DFT results

With r²SCAN+D3(BJ), we obtain for thiourea phase V (thiocarbamide) (-1.2% uniaxial strain along [001]) an energy relative to the unstrained cell of 0.112 meV/atom and a uniaxial stress, positive in tension of -0.261 GPa.

With r2SCAN, we obtain for AgCu (P4/mmm, No. 123) (-1.5% uniaxial strain along [110]) a volume of 14.4 Å³ per atom.

With MS0, we obtain for HfAuSi2 (P4/nmm, No. 129) a volume of 16.5 Å³ per atom.

Calculations on RhNi3Pd2 (P4/mmm) with PBEsol yield a magnetic moment of 0.57 μB per atom.

Calculations on SrPd2AsP3 (Imm2, No. 44) with r2SCAN yield a lattice constant a of 5.687 Å, a lattice constant b of 7.012 Å, a lattice constant c of 7.121 Å, a density of 5.477 g/cm³, a mean distance to the nearest neighbour of 2.407 Å and a shortest distance from As to its first shell of neighbours of 2.290 Å.

Calculations on ZnRhSi2 (Pmmn, No. 59) with PBEsol yield a density of 6.502 g/cm³, a mean distance to the nearest neighbour of 2.442 Å, a lattice constant a of 3.527 Å, a lattice constant b of 3.556 Å, a lattice constant c of 9.141 Å and a mean distance from the Zn site to its 13 nearest neighbours of 2.875 Å.

With PBEsol, we obtain for Fe3Pt12Al (P4/mmm) (+2.25% biaxial strain in the (001) plane) a lattice constant a of 3.956 Å, a lattice constant c of 14.95 Å, a density of 17.99 g/cm³, a mean distance to the nearest neighbour of 2.714 Å, a shortest distance from Fe to its first shell of neighbours of 2.705 Å and a longest distance from Fe to its first shell of neighbours of 2.798 Å.

Calculations on LaCuOS (lanthanum copper oxysulfide) (P4/nmm, No. 129) (on the lattice of LaCuOSe) with SCAN+rVV10 yield an electron effective mass of 0.35 electron masses.

With HSE06, we obtain for Cs3VO4 (caesium orthovanadate) (Imm2, No. 44) (on the lattice of Cs3TaO4) a theoretical band gap of 4.54 eV.

With SCAN, we obtain for Y2ScAlO6 (C2/m, No. 12) a theoretical smallest direct gap of 4.848 eV.

With PET-OMat-S (machine-learned potential), we obtain for CaWMnP2 (I-4m2, No. 119) (+1% uniaxial strain along [100]) an energy relative to the unstrained cell of 0.304 meV/atom and a uniaxial stress, positive in tension of 0.465 GPa.

Calculations on Sb3P5O14 (P-1, No. 2) with PBEsol yield a theoretical smallest direct gap of 2.576 eV.

Calculations on CaEu2Al6Ge6 (P-31m, No. 162) with optPBE-vdW yield a density of states within about 0.4 eV of the Fermi level of 1.025 states/eV per atom, a spin polarisation near the Fermi level of 88.20 % and a largest spin moment on one atom of 6.525 μB.

Calculations on Be8CoIrAl2 (P-4m2, No. 115) with LAK yield a hole mass (harmonic mean over directions) of 0.302 m_e.

Calculations on W2Al3C5 (R-3m, No. 166) with PET-OMat-S (machine-learned potential) yield a formation energy of 0.26 eV per atom.

With PBEsol, we obtain for VIr3 (I4/mmm, No. 139) an elastic constant C13 of 232.8 GPa, an elastic constant C33 of 586.2 GPa, an elastic constant C44 of 263.3 GPa, a Poisson's ratio (Hill average) of 0.247, a longitudinal speed of sound in a polycrystal of 5.775 km/s and a transverse speed of sound in a polycrystal of 3.349 km/s.